Calculated properties

Q: What does r2SCAN give for oxygen vacancy with incorporated fluorine near the interface of amorphous SiO2 on amorphous InGaZnO4, model 2 (1.2 Å into the amorphous InGaZnO4 from interface 1) (remark: one site in one model; the defect moves or rebonds away from this site; a nearby site is lower; a lower structure may be missing; not checked against measurements)?
A: The energy of reaction for passivation, atoms referenced to F2 molecules, Fermi energy at midgap of a-InGaZnO4 (negative = exothermic) is -4.20 eV and the reaction energy of passivation by HF with release of 1/2 H2, Fermi level at midgap of amorphous InGaZnO4 (negative = exothermic) is -1.39 eV.